Calculated properties

At the hybrid DFT (HSE06) level, As3Rb2 [Fmmm] shows a ΔHf of -0.45 eV/atom.
According to hybrid DFT (HSE06), C2FY4 [R-3m] has a ΔHf of -1.09 eV/atom.
At the DFT (r2SCAN) level, η-Fe3Mo3N shows a ΔHf of -0.14 eV/atom.
According to DFT (r2SCAN), CuInS4Sn thiospinel [Imma] has a ΔHf of -0.60 eV/atom.
According to r2SCAN+rVV10, Al8BC5 [Cm] has a ΔHf of -0.08 eV/atom.
At the DFT (r2SCAN) level, CoCuGe2Mn [P3m1] shows a ΔHf of -0.08 eV/atom.
At the r2SCAN+rVV10 level, Ca4YO(BO3)3 [Cm] shows a ΔHf of -3.28 eV/atom.
At the r2SCANh level, ZnBeO2 [Pna21] shows a ΔHf of -2.31 eV/atom.
At the r2SCANh level, Tb3GaO6 [Cmc21] shows a ΔHf of -3.48 eV/atom.
At the r2SCAN+rVV10 level, CdLuRbTe3 [Cmcm] shows a ΔHf of -1.21 eV/atom.
According to DFT (r2SCAN), Ca2NbO4 [Pbam] has a ΔHf of -3.08 eV/atom.
According to r2SCANh, β-B2HfO5 has a ΔHf of -3.07 eV/atom.
At the r2SCAN+U level, CoMnO12V4 [C2] shows a ΔHf of -2.23 eV/atom.
At the r2SCANh level, stannite-type Cu2SiTe4Zn shows a ΔHf of -0.28 eV/atom.
According to DFT (r2SCAN), Hf5K4O12 [P-3m1] has a ΔHf of -3.24 eV/atom.
According to r2SCAN+rVV10, SbTe4Th5 [P4/mmm] has a ΔHf of -1.23 eV/atom.
At the DFT (r2SCAN) level, Ti6GaSb [Amm2] shows a ΔHf of -0.38 eV/atom.
At the r2SCAN+rVV10 level, ordered BeSnAs0.5P1.5 [C2] shows a ΔHf of -0.29 eV/atom.
At the hybrid DFT (HSE06) level, YInN2 [Pna21] shows a ΔHf of -0.76 eV/atom.
According to DFT (r2SCAN), Ba9In3O2 [P-3m1] has a ΔHf of -1.07 eV/atom.
According to r2SCAN+rVV10, InSe2Y [R-3m] has a ΔHf of -1.50 eV/atom.
At the DFT (r2SCAN) level, Cu3S4Ti [P-43m] shows a ΔHf of -0.75 eV/atom.
According to DFT (r2SCAN), Cs2MgSnTe4 [I-42m] has a ΔHf of -0.95 eV/atom.
According to DFT (r2SCAN), SnTe4Y5 [I4/m] has a ΔHf of -1.46 eV/atom.
At the DFT (r2SCAN) level, Ca2O4Ti [Pbam] shows a ΔHf of -3.34 eV/atom.
According to hybrid DFT (HSE06), TeZn [F-43m] has a ΔHf of -0.62 eV/atom. Measurements on it find a formation enthalpy of -119.2 kJ/mol (zincblende, 298 K).
According to r2SCAN+rVV10, InLa2Te [P4/mmm] has a ΔHf of -1.11 eV/atom.
At the hybrid DFT (HSE06) level, CdCu2GeS3Se [Cm] shows a ΔHf of -0.52 eV/atom.
According to r2SCAN+rVV10, Ag2Cl6Mo [R-3] has a ΔHf of -0.95 eV/atom.
At the r2SCAN+U level, AlMoO3 [P2_1/m] shows a ΔHf of -2.57 eV/atom.
At the r2SCAN+rVV10 level, Cu2HgSnTeSe3 [Cm] shows a ΔHf of -0.27 eV/atom.
At the r2SCAN+rVV10 level, La3LiSe4 [Cmmm] shows a ΔHf of -2.11 eV/atom.